First-principles data

Within r²SCAN, Mn3NiZr2 (No. 166) is found to have a mean Bader charge (Zr) of 1.16 e, a mean Bader charge (Mn) of -0.40 e and a mean Bader charge (Ni) of -1.14 e.
Within r²SCAN, YAcUO6 (P-31c) is found to have a mean Bader charge (Y) of 2.22 e, a mean Bader charge (Ac) of 2.39 e, a mean Bader charge (U) of 2.96 e and a mean Bader charge (O) of -1.26 e.
BaInPdZn (No. 160) was studied in r²SCAN, where its mean Bader charge (Ba) equals 1.23 e, its mean Bader charge (Pd) equals -0.97 e, its mean Bader charge (Zn) equals -0.02 e and its mean Bader charge (In) equals -0.24 e.
Within r²SCAN, Ir2La9Rh4 (No. 165) is found to have a mean Bader charge (La) of 1.19 e, a mean Bader charge (Rh) of -1.71 e and a mean Bader charge (Ir) of -1.93 e.
Within r²SCAN, Bi2O9Se2 (No. 2) is found to have a mean Bader charge (Bi) of 2.11 e, a mean Bader charge (Se) of 2.98 e and a mean Bader charge (O) of -1.13 e.
Within r²SCAN, Ag2Pd3Sr8 (No. 65) is found to have a mean Bader charge (Sr) of 1.20 e, a mean Bader charge (Pd) of -1.90 e and a mean Bader charge (Ag) of -1.95 e.
B2Mg2MnRh5 (No. 127) was studied in r²SCAN, where its mean Bader charge (Mg) equals 1.63 e, its mean Bader charge (Mn) equals 0.71 e, its mean Bader charge (Rh) equals -0.80 e and its mean Bader charge (B) equals 0.00 e.
Within r²SCAN, NbNi12Zn3 (P4/mmm) is found to have a mean Bader charge (Nb) of 1.28 e, a mean Bader charge (Ni) of -0.19 e and a mean Bader charge (Zn) of 0.31 e.
Ca3CeNa2Se6 (No. 12) was studied in r2SCAN+rVV10, where its mean Bader charge (Na) equals 0.85 e, its mean Bader charge (Ca) equals 1.49 e, its mean Bader charge (Ce) equals 1.88 e and its mean Bader charge (Se) equals -1.34 e.
Within r²SCAN, TiNb (P4/nmm) is found to have a mean Bader charge (Ti) of 0.56 e and a mean Bader charge (Nb) of -0.56 e.
Within r²SCAN, C4PTi6 (No. 63) is found to have a mean Bader charge (Ti) of 1.58 e, a mean Bader charge (C) of -1.94 e and a mean Bader charge (P) of -1.73 e.
Within r²SCAN, Si3V3W2 (No. 72) is found to have a mean Bader charge (V) of 0.86 e, a mean Bader charge (W) of 0.08 e and a mean Bader charge (Si) of -0.91 e.
PdSe3TlU (No. 63) was studied in r2SCAN+rVV10, where its mean Bader charge (Tl) equals 0.56 e, its mean Bader charge (Pd) equals -0.10 e, its mean Bader charge (U) equals 1.92 e and its mean Bader charge (Se) equals -0.79 e.
CoF6Mg2 (No. 146) was studied in r2SCAN+U, where its mean Bader charge (Mg) equals 1.79 e, its mean Bader charge (Co) equals 1.55 e and its mean Bader charge (F) equals -0.86 e.
S9Sc4Y2 (No. 165) was studied in r²SCAN, where its mean Bader charge (Y) equals 2.05 e, its mean Bader charge (Sc) equals 1.90 e and its mean Bader charge (S) equals -1.30 e.
ClMnO3Sr2 (No. 129) was studied in r2SCAN+U, where its mean Bader charge (Sr) equals 1.59 e, its mean Bader charge (Mn) equals 1.74 e, its mean Bader charge (O) equals -1.37 e and its mean Bader charge (Cl) equals -0.82 e.